Computed values

Crystal, Symmetry, Theory, Average volume per atom [Å³ per atom]
rhombohedral Ac2SnI2, "R-3m, #166", r²SCAN+rVV10, 44.0